{"formula": "Mo vacancy near the interface of amorphous HfO2 on monolayer MoS2", "case": "3.1 Å from interface 2 on the monolayer MoS2 side, 6-fold S-coordinated site", "xc": "HISS", "remark": "one site in one model; one charge is only metastable; the carrier is trapped on other atoms nearby; not converged with the cell's size; the same calculation in HSE06 missed its lab check", "thermodynamic charge transition level ε(-2/-3) relative to the valence band maximum of monolayer MoS2 [eV]": 2.18}